- rutile polymorph of TiO2, -0.5% biaxially strained (001) layer, P42/mnm symmetry, axes in the ideal rutile setting, a ≤ b: DFT (LDA) (remark: not checked against measurements) lattice parameter along the a axis 4.529 angstrom, b lattice parameter 4.529 angstrom, c lattice parameter 2.929 angstrom, V/Z 30.04 Å3